First-principles data

HSE06@PBE run on ordered Sn₀.₇₅Ge₀.₂₅O₂ in Pmmm, no. 47, neutral O-site vacancy (site 1 of 4), 24-atom host supercell finished: calculated widest gap near the Fermi level = 1.966 eV, calculated gap between filled and empty levels = 1.966 eV